Simulation summary

| crystal | symmetry | system | functional | remark | result |
|---|---|---|---|---|---|
| Cu$_{2}$MgSe$_{2}$ | R$\bar{3}$m, No. 166 | (11$\bar{2}$0) surface plane, 3.9 Å thick film | MACE-MPA-0 (machine-learned potential) | - | specific surface energy 0.32 J/m² |
| ZnTe | P-3m1 | neutral Te vacancy, 36-atom cell, Zn-rich | r²SCAN+D4 | - | ΔE$_{f}$ 1.63 eV |
| Pb4CdS5 | Immm | - | PET-MAD-S 1.6 (machine-learned potential) | without LO-TO splitting | maximum zone-center phonon frequency (no LO-TO splitting) 247 cm-1 |
| LaPd6Te2 | I4mm | (100) surface, 6.2 Å film | HSE06 | - | density of states N(E) averaged over approximately E$_{F}$ ± 0.2 eV 0.412 states/eV per atom |